Within r2SCAN meta-GGA, the (001) surface of MgGa2V3O8 (C2/m) (ending in half a plane of Mg over Ga) is found to have an outer atoms move out from slab middle (Mg) of -0.10 Å. Within r2SCAN meta-GGA, the (0001) surface of NaInO2 (R-3m) (ending in half a plane of Na over O) is found to have an outer atoms move out from slab middle (Na) of -0.33 Å. Within r2SCAN meta-GGA, BiO2 (100) (C2/c, no. 15) (half a layer of Bi termination above O) is found to have an outer atoms move out from slab middle (Bi) of -0.65 Å. Within r2SCAN meta-GGA, the (100) surface of Sr2ZnSi2O7 (P-421m) (ending in O over Sr) is found to have an outer atoms move out from slab middle (O) of -0.16 Å. Within r2SCAN meta-GGA, Mg7Cu2O9 (1-21) (P-1, no. 2) (2 O termination above Cu2Mg7O5) is found to have an outer atoms move out from slab middle (O) of 0.06 Å. Within r²SCAN+U, the (10-14) surface of CoTiO3 (R-3) (ending in O over 2 O) is found to have an outer atoms move out from slab middle (O) of -0.06 Å. Within r²SCAN+rVV10, MnMgSe2 (001) (P-4m2, no. 115) (half a layer of Mn termination above Se) is found to have an outer atoms move out from slab middle (Mn) of -1.16 Å. The (100) surface of PbTe3 (P4/nmm) (ending in PbTe3 over PbTe3) was studied in r²SCAN+rVV10, where its outer atoms move out from slab middle (Pb) equals 0.03 Å.